Simulation summary

When O vacancy with added F near the amorphous HfO₂/amorphous InGa₃Zn₂O₈ interface (z = 0.1 Å into amorphous HfO₂, with z = 0 at interface 2) is calculated with r²SCAN (remark: one site in one model; the defect moves or rebonds away from this site; a lower structure may be missing; not checked against measurements), the binding energy (positive if bound) relative to interstitial F 4.0 Å into the amorphous HfO₂, Fermi level at the VBM of amorphous InGa₃Zn₂O₈ is -0.11 eV, the F binding energy relative to interstitial F 4.0 Å into a-HfO₂, positive if bound, E_F at midgap of a-InGa₃Zn₂O₈ is 0.13 eV and the binding energy relative to interstitial F 4.0 Å into amorphous HfO₂, bound positive, Fermi level at the amorphous InGa₃Zn₂O₈ conduction band edge is 0.13 eV.